Calculated properties

As2TeSe2 (space group C2/m, no. 12), N-for-Te substitution, at the chemical potential limit most favorable to the defect; r²SCAN+rVV10 with HSE06 band edges; formation energy with Fermi level at valence band top (charge -1): 3.14 eV
M'-type yttrium tantalate, O self-interstitial, at the chemical potential limit most favorable to the defect; r²SCAN with HSE06 band edges; formation energy with Fermi level at valence band top (charge +2): 1.01 eV
Na4AgF5 (space group Immm, no. 71), interstitial H, at the chemical potential limit most favorable to the defect; r²SCAN with HSE06 band edges; formation energy with Fermi level at valence band top (charge +1): 0.83 eV
Sm2Ti2O5S2 (space group I4/mmm, no. 139), vanadium-for-Ti substitution, at the chemical potential limit most favorable to the defect; r²SCAN with HSE06 band edges; formation energy with Fermi level at valence band top (charge +1): -0.15 eV